According to DFT-r2SCAN, CuCoSnS4 (Imma) has an electronic dielectric constant of 12.1, a lattice contribution to the permittivity ε_latt of 2.79, a refractive index of 3.48, a birefringence of 0.020, a sub-gap reflectivity R of 0.307 and an optical polarizability of 23.5 Å³ per formula unit.
According to DFT-r2SCAN, Mg6Sb2PN (No. 225) (remark: has imaginary modes) has an electronic dielectric constant of 12.2, a refractive index of 3.50, a birefringence of 0.000, a sub-gap reflectivity R of 0.308, an optical polarizability of 36.4 Å³ per formula unit and a maximum polar LO phonon wavenumber of 554 1/cm.
At the r2SCAN+U and HSE06 level, Ag2Co3F8 (C2/m) shows an electronic dielectric constant of 2.47, a lattice contribution to the permittivity ε_latt of 4.19, a refractive index of 1.57, a birefringence of 0.034, a sub-gap reflectivity R of 0.049 and an optical polarizability of 14.3 Å³ per formula unit.
According to DFT-r2SCAN, Sr8PtSi2O14 (No. 5) has an electronic dielectric constant of 3.49, a lattice contribution to the permittivity ε_latt of 12.4, a refractive index of 1.87, a birefringence of 0.042, a sub-gap reflectivity R of 0.092 and an optical polarizability of 39.5 Å³ per formula unit.
At the DFT-r2SCAN level, kyawthuite (BiSbO4) shows an electronic dielectric constant of 4.95, a lattice contribution to the permittivity ε_latt of 14.9, a refractive index of 2.23, a birefringence of 0.112, a sub-gap reflectivity R of 0.144 and an optical polarizability of 10.7 Å³ per formula unit.
At the DFT-HSE06 level, Ca5(AsO4)3F (P-1) shows an electronic dielectric constant of 2.86, a refractive index of 1.69, a birefringence of 0.015, a sub-gap reflectivity R of 0.066 and an optical polarizability of 25.6 Å³ per formula unit. As measured, Ca5(AsO4)3F (svabite, P63/m) has a refractive index of 1.698 (single crystal, at 589 nm, along c, natural mineral).
At the DFT-r2SCAN level, Ca2Hf3O8 (No. 12) shows an electronic dielectric constant of 3.60, a lattice contribution to the permittivity ε_latt of 11.0, a refractive index of 1.90, a birefringence of 0.186, a sub-gap reflectivity R of 0.096 and an optical polarizability of 20.3 Å³ per formula unit.
At the r2SCAN+U and HSE06 level, K4Fe2O5 (No. 14) shows an electronic dielectric constant of 3.18, a lattice contribution to the permittivity ε_latt of 5.44, a refractive index of 1.78, a birefringence of 0.066, a sub-gap reflectivity R of 0.079 and an optical polarizability of 18.5 Å³ per formula unit.
At the DFT-HSE06 level, NaI·2H2O (No. 2) shows an electronic dielectric constant of 2.53, a refractive index of 1.59, a birefringence of 0.032, a sub-gap reflectivity R of 0.052 and an optical polarizability of 9.52 Å³ per formula unit.
At the DFT-HSE06 level, FeB4O7 (No. 11) shows an electronic dielectric constant of 3.16, a refractive index of 1.78, a birefringence of 0.038, a sub-gap reflectivity R of 0.078 and an optical polarizability of 9.23 Å³ per formula unit.
At the DFT-r2SCAN level, Lu2(CN2)3 (No. 155) shows an electronic dielectric constant of 3.65, a lattice contribution to the permittivity ε_latt of 4.90, a refractive index of 1.91, a birefringence of 0.588, a sub-gap reflectivity R of 0.098 and an optical polarizability of 18.7 Å³ per formula unit.
According to DFT-HSE06, YI3 (R-3) has an electronic dielectric constant of 4.02, a refractive index of 2.00, a birefringence of 0.092, a sub-gap reflectivity R of 0.112 and an optical polarizability of 20.2 Å³ per formula unit.